Calculations on Si19C4 [P-43n] with r²SCAN yield a density of 2.26 g/cm³, a decomposition energy (negative if stable) of 290 meV per atom and a cohesive energy Ec of 4.99 eV atom⁻¹.